Simulation summary

PBE+D3(BJ) predicts that ordered W$_{0.25}$Mo$_{0.75}$S$_{2}$ (space group P-6m2) (under uniaxial strain of -0.75% in the [11-20] direction) has a calculated smallest direct gap of 1.611 eV. DFT-r2SCAN gives HfSi3C2Ge2 (space group R3m) (remark: doubtful: it includes the strain energy of another functional's geometry) a formation energy of 0.15 eV per atom.